formula & symmetry & functional & elastic stiffness c44 [GPa] & ν (Hill average) & polycrystalline longitudinal sound velocity [km/s] & transverse elastic wave velocity in the polycrystal [km/s] & Debye temperature (elastic) [K] \\
\hline
BaAgZn$_{2}$ & R$\bar{3}$m, No. 166 & PET-OMat-S (machine-learned potential) & 6.67 & 0.357 & 2.962 & 1.398 & 157.6 \\
Sr$_{2}$CuO$_{2}$ClI & I4mm, No. 107 & PET-OMat-S (machine-learned potential) & 10.93 & 0.255 & 3.597 & 2.062 & 245.5 \\